Computed values

Compound & Space group & experiment & Method & Remark & Result \\
\hline
Be2PN3 & Cmc21 & - & r2SCAN & - & electronic permittivity 4.35; ionic permittivity 4.33; refractive index 2.08; birefringence 0.050; reflectance below the gap 0.124; electronic polarisability 5.90 Å³ per formula unit \\
urusovite (CuAlO$_5$As) & - & refractive index 1.718 (at 589 nm, middle principal value) & r2SCAN and HSE06 & - & electronic permittivity 2.88; ionic permittivity 2.95; refractive index 1.70; birefringence 0.091; reflectance below the gap 0.067; electronic polarisability 9.56 Å³ per formula unit \\
thortveitite-type Mg$_2$As$_2$O$_7$ & C2/m & - & r2SCAN & has imaginary modes & electronic permittivity 2.97; refractive index 1.72; birefringence 0.054; reflectance below the gap 0.071; electronic polarisability 12.3 Å³ per formula unit; highest polar longitudinal frequency 1080 cm-1 \\
NiTi$_2$O$_{10}$P$_2$ & P2$_1$/c & - & HSE06 & - & electronic permittivity 3.66; refractive index 1.91; birefringence 0.158; reflectance below the gap 0.098; electronic polarisability 19.3 Å³ per formula unit \\
CuP$_2$TeO$_8$ & P2$_1$/m & - & HSE06 & - & electronic permittivity 3.32; refractive index 1.82; birefringence 0.198; reflectance below the gap 0.085; electronic polarisability 15.8 Å³ per formula unit \\
Sr4Ti5Si4O22 & C2/m & - & HSE06 & - & electronic permittivity 3.71; refractive index 1.93; birefringence 0.154; reflectance below the gap 0.100; electronic polarisability 48.3 Å³ per formula unit \\
tin tungsten oxide Sn$_3$WO$_6$ & C2/c & - & HSE06 & - & electronic permittivity 5.36; refractive index 2.31; birefringence 0.123; reflectance below the gap 0.157; electronic polarisability 23.0 Å³ per formula unit \\
SrAgSe$_2$O$_6$ & C2/c & - & HSE06 & - & electronic permittivity 3.65; refractive index 1.91; birefringence 0.457; reflectance below the gap 0.098; electronic polarisability 18.4 Å³ per formula unit \\
copper gold fluoride CuAuF$_5$ & P$\bar{1}$ & - & r2SCAN and HSE06 & - & electronic permittivity 2.79; ionic permittivity 1.90; refractive index 1.67; birefringence 0.255; reflectance below the gap 0.063; electronic polarisability 8.55 Å³ per formula unit \\
chromium vanadium fluoride CrVF$_6$ & R$\bar{3}$ & - & HSE06 & - & electronic permittivity 2.57; refractive index 1.60; birefringence 0.023; reflectance below the gap 0.054; electronic polarisability 7.88 Å³ per formula unit \\
GaAgGeSe$_4$ & I$\bar{4}$ & - & r2SCAN and r2SCAN+rVV10 & - & electronic permittivity 7.26; ionic permittivity 2.60; refractive index 2.69; birefringence 0.021; reflectance below the gap 0.210; electronic polarisability 28.7 Å³ per formula unit \\
thulium copper sulfide TmCuS$_2$ & Pnma & - & r2SCAN & - & electronic permittivity 7.08; ionic permittivity 7.17; refractive index 2.66; birefringence 0.173; reflectance below the gap 0.206; electronic polarisability 12.8 Å³ per formula unit \\
CrF5 & Pbcm & - & HSE06 & - & electronic permittivity 2.53; refractive index 1.59; birefringence 0.040; reflectance below the gap 0.052; electronic polarisability 6.21 Å³ per formula unit \\
Y$_2$CBr$_2$ & R$\bar{3}$m & - & HSE06 & - & electronic permittivity 6.18; refractive index 2.49; birefringence 0.554; reflectance below the gap 0.182; electronic polarisability 17.9 Å³ per formula unit \\
KIO$_3$ & R3c & KIO3 (monoclinic): refractive index 1.7 (single crystal, at 589 nm, least principal value) & HSE06 & - & electronic permittivity 3.14; refractive index 1.77; birefringence 0.135; reflectance below the gap 0.077; electronic polarisability 8.82 Å³ per formula unit \\
calcium rhodium oxide Ca$_4$RhO$_6$ & R$\bar{3}$c & - & PBEsol+U & - & electronic permittivity 7.66; ionic permittivity 11.9; refractive index 2.77; birefringence 0.316; reflectance below the gap 0.220; electronic polarisability 22.4 Å³ per formula unit \\